{"formula": "gallium(II) sulfide (GaS)", "sg": "R-3m, No. 166", "case": "Ru_Ga center, sublattice concentration 1/14", "xc": "TASK", "total magnetic moment per cell [μB]": 1, "maximum local spin moment [μB]": 0.686}
{"formula": "NbCo4Pt", "sg": "F-43m, No. 216", "case": "neutral V_Pt center, 24 atoms per supercell", "xc": "HSE06", "N(E) within ~0.4 eV of EF [states/eV per atom]": 0.432, "spin polarization P close to the Fermi level [%]": -33.99, "total magnetic moment per cell [μB]": 25.88, "maximum local spin moment [μB]": 2.060}
{"formula": "In3AlAs4", "sg": "P-4m2, No. 115", "case": "neutral V_As center (next to 2 Al and 2 In), 32 atoms per supercell", "xc": "LDA", "calculated gap between the highest occupied and lowest unoccupied levels [eV]": 0.000}
{"formula": "2H-WS2", "sg": "P63/mmc", "case": "Lu substituting for W, 1 in 8", "xc": "rVV10", "a-axis lattice constant [Å]": 3.284, "length of lattice vector c [Å]": 12.35, "⟨dNN⟩ (dopant site, 6-fold coordination) [Å]": 2.570, "volume change per atom [%]": 3.283}
{"formula": "YNi4GaAl2", "sg": "R-3m", "case": "(11-20) surface, 4.0 Å film", "xc": "r²SCAN", "nearest-neighbor distance averaged over all atoms [Å]": 2.406, "vertical distance between the film's topmost and bottommost nuclei [Å]": 2.587, "smallest interatomic separation [Å]": 2.323}
{"formula": "GaAl4N2As3", "sg": "R3m", "case": "(11-20) surface, 5.5 Å film", "xc": "HSE06", "remark": "doubtful: the cells may differ in a second way, such as a distortion that only some of them made, so their differences needn't come from the stated change", "calculated Eg [eV]": 1.24}
{"formula": "CrPd4", "sg": "I4/m, No. 87", "case": "(110) face, film 8.6 angstroms in thickness", "xc": "r²SCAN", "remark": "not the ground state", "nearest-neighbor distance averaged over all atoms [Å]": 2.670, "vertical distance between the film's topmost and bottommost nuclei [Å]": 7.546, "smallest interatomic separation [Å]": 2.646}
{"formula": "HfPd3", "sg": "R-3m, No. 166", "case": "(0001) face, film 11.5 angstroms in thickness", "xc": "r²SCAN", "WF [eV]": 4.90}